Calculated properties

- SiH<sub>2</sub>Cl<sub>2</sub> precursor or reactant on an unpassivated cubic TaN (100) surface, distorted, adsorbed as the whole molecule, 0.65 per square nanometre: rev-vdW-DF2 (remark: the same calculation in r2SCAN+rVV10 missed its lab check; the thin slab distorts; the surface is metastable, as it has a lower form; at best metastable, as a reacted form is lower in r2SCAN+rVV10) adsorption energy (negative if bound) -2.22 eV
- atomic N adsorbed on bare α-quartz SiO2(0001), closed by siloxane bridges, coverage 0.70 per nm²: ωB97M-V//r2SCAN+rVV10 (remark: not checked against measurements; at best metastable, as a reacted form is lower in r2SCAN+rVV10) adsorption energy (negative if bound) -0.06 eV, adsorption energy (against half a free N2 molecule) 4.95 eV
- HF on Cl-terminated Si<sub>0.5</sub>Ge<sub>0.5</sub>(100)-(2×1), with one Cl per dimer atom, adsorbed as the whole molecule, 0.82 per square nanometre: HSE06-D3//r2SCAN+rVV10 (remark: not checked against measurements; one random arrangement of the alloy) adsorption energy (negative if bound) -0.28 eV
- WF<sub>6</sub> adsorbed on β-Si<sub>3</sub>N<sub>4</sub>(0001) carrying 6.0 F atoms and 6.0 NH groups per square nanometre, adsorbed as the whole molecule, 0.67 per square nanometre: HSE06-D3//r2SCAN+rVV10 (remark: not checked against measurements) adsorption energy (negative if bound) -0.41 eV